DFT results

Ag2GeS3 (Cmc21)
functional: DFT (r2SCAN)
median optical transition energy: 5.122 eV